| Crystal | Symmetry | Case | Functional | Remark | Work function Φ [eV] |
|---|---|---|---|---|---|
| Ag3Zr2 (110) | I4/mmm | 7.1 Å thick layer | DFT (LDA) | - | 4.31 |
| In2Pd4Ti3 (0001) | P-3m1 | 8.5 Å thick layer | PBEsol+SOC | - | 3.76 |
| MgYAu2Zn2 | P-3m1 | (11-20) surface, 6.7 Å film | DFT-r2SCAN | - | 4.16 |
| BaMg2Si2 (100) | I4/mmm | 6.9 Å thick layer | DFT-HSE06 | - | 3.47 |
| Ni3Ag3Sn2 | R-3m | (11-20) surface, 8.7 Å film | DFT-r2SCAN | - | 4.52 |
| NbPd2 | - | (110) film, about 9 Å thick, with Hf for the outermost Nb | HSE12s | - | 4.16 |
| Cu2O8Ru3 (100) | C2/m | 9.4 Å thick layer | DFT-PBEsol | doubtful | 5.36 |
| Al4Ge2RhY2 (100) | I4/mmm | 4.2 Å thick layer | DFT-HSE06 | - | 3.86 |
| GeSc (001) | Pnma | 5.4 Å thick layer | DFT-PBEsol | - | 3.67 |
| MgNi2Zr (010) | Amm2 | 8.4 Å thick layer | DFT (LDA) | - | 3.99 |
| PuRh3 (111) | Pm-3m | 4.5 Å thick layer | DFT-r2SCAN | - | 3.94 |
| In3Ni (100) | P42/mnm | 16.9 Å thick layer | GAM | - | 4.06 |
| Nb7Ta (100) | I4/mmm | 11.6 Å thick layer | DFT-HSE06 | - | 4.70 |
| UWC2 | Pnma | (001) surface, 5.5 Å film | DFT-r2SCAN | - | 4.88 |
| AuCuPtTi (100) | I-4m2 | 11.7 Å thick layer | WC | - | 4.96 |
| Au4CuGa | - | (010) film, about 11 Å thick ({001} on the underlying tetragonal axes), with Pt for the outermost Au | DFT-PBEsol | - | 5.61 |